DFT results

| Formula | Symmetry | Case | Theory | Volume per atom [A^3/atom] |
|---|---|---|---|---|
| Na<sub>4</sub>Be<sub>4</sub>As<sub>3</sub>P | I4mm, #107 | - | r²SCAN | 16.9 |
| ZrZnPb2 | P4/mmm | at 1.5 GPa | HSE | 22.5 |
| Mg3HgS3Se | Cm | - | r²SCAN | 24.3 |
| Na2PtS2 | Cmc21 | - | GGA-PBEsol | 19.9 |